With r²SCAN, we obtain for amorphous Fe57P20W13Co10 (remark: a learned potential made the glass) a harmonic specific heat at 500 K of 0.355 J g⁻¹ K⁻¹ and a harmonic specific heat at 600 K of 0.359 J g⁻¹ K⁻¹.
Calculations on non-crystalline Zn19Ge11.2W7.1O62.7 with r²SCAN+rVV10 (remark: a learned potential made the glass) yield a harmonic specific heat at 500 K of 0.503 J g⁻¹ K⁻¹ and a harmonic specific heat at 600 K of 0.521 J g⁻¹ K⁻¹.
Calculations on non-crystalline SbTe (atomic ratio Sb:Te = 16:84) with r²SCAN+rVV10 (remark: a learned potential made the glass) yield a harmonic specific heat at 500 K of 0.195 J g⁻¹ K⁻¹ and a harmonic specific heat at 600 K of 0.196 J g⁻¹ K⁻¹.
With r²SCAN+rVV10, we obtain for non-crystalline Si22.9K12.1B5.2O59.8 (remark: a learned potential made the glass) a harmonic specific heat at 100 K of 0.337 J g⁻¹ K⁻¹, a harmonic specific heat at 150 K of 0.472 J g⁻¹ K⁻¹, a harmonic specific heat at 200 K of 0.581 J g⁻¹ K⁻¹, a harmonic specific heat at 250 K of 0.671 J g⁻¹ K⁻¹, a harmonic specific heat at 300 K of 0.747 J g⁻¹ K⁻¹ and a harmonic specific heat at 400 K of 0.863 J g⁻¹ K⁻¹.
With r²SCAN+rVV10, we obtain for amorphous B51Si49 oxide (remark: a learned potential made the glass) a harmonic specific heat at 500 K of 1.07 J g⁻¹ K⁻¹ and a harmonic specific heat at 600 K of 1.16 J g⁻¹ K⁻¹.
With r²SCAN+rVV10, we obtain for non-crystalline Y24.7Zr6.7Si3.4Hf2.6O62.5 (remark: a learned potential made the glass) a harmonic specific heat at 100 K of 0.184 J g⁻¹ K⁻¹, a harmonic specific heat at 150 K of 0.280 J g⁻¹ K⁻¹, a harmonic specific heat at 200 K of 0.352 J g⁻¹ K⁻¹, a harmonic specific heat at 250 K of 0.403 J g⁻¹ K⁻¹, a harmonic specific heat at 300 K of 0.440 J g⁻¹ K⁻¹ and a harmonic specific heat at 400 K of 0.486 J g⁻¹ K⁻¹.
Calculations on non-crystalline SiCN:H (17 at.% Si, 45 at.% C, 23 at.% N and 15 at.% H, mass density 3.127 g cm⁻³) with r²SCAN+rVV10 (remark: a learned potential made the glass; the glass is under strong stress; the alloy has partly unmixed) yield a harmonic specific heat at 100 K of 0.117 J g⁻¹ K⁻¹, a harmonic specific heat at 150 K of 0.255 J g⁻¹ K⁻¹, a harmonic specific heat at 200 K of 0.402 J g⁻¹ K⁻¹, a harmonic specific heat at 250 K of 0.550 J g⁻¹ K⁻¹, a harmonic specific heat at 300 K of 0.691 J g⁻¹ K⁻¹ and a harmonic specific heat at 400 K of 0.934 J g⁻¹ K⁻¹.
With r²SCAN, we obtain for a-FeSiB (atomic ratio Fe:Si:B = 83:7:10) (remark: a learned potential made the glass) a harmonic specific heat at 500 K of 0.481 J g⁻¹ K⁻¹ and a harmonic specific heat at 600 K of 0.488 J g⁻¹ K⁻¹.